{"compound": "rhombohedral AsF₆Li", "space_group": "R-3", "method": "r²SCAN", "high-frequency dielectric constant": 2.04}